Computed values

antiperovskite Ti3InC / r2SCAN meta-GGA / atomic volume: 15 Å^3/atom
Heusler Ni2NbGa (Fm-3m, no. 225) / r2SCAN+rVV10 / atomic volume: 13 Å^3/atom
Zr2Ni2Ag (P4/mbm) / r2SCAN meta-GGA / atomic volume: 16 Å^3/atom
LiPdBi (F-43m) / r2SCAN meta-GGA / atomic volume: 21 Å^3/atom
Sm3WO7 (C2221, no. 20) / r2SCAN meta-GGA / atomic volume: 14 Å^3/atom
MnPt7 (Fm-3m, no. 225) / r2SCAN meta-GGA / atomic volume: 15 Å^3/atom
SrCaCrNbO6 (Pc, no. 7) / r2SCAN meta-GGA / atomic volume: 12 Å^3/atom
SrCa(O2)2 (P4/mmm) / r2SCAN meta-GGA / atomic volume: 13 Å^3/atom
La5Al2 (Ibam, no. 72) / r2SCAN meta-GGA / atomic volume: 31 Å^3/atom
A-site-ordered perovskite SrCu3Sn4O12 / HSE06 hybrid DFT / atomic volume: 11 Å^3/atom
Zr4PdGa (P4/mcc, no. 124) / r2SCAN meta-GGA / atomic volume: 20 Å^3/atom
Ni4AlGe3 (Cm) / r2SCAN meta-GGA / atomic volume: 13 Å^3/atom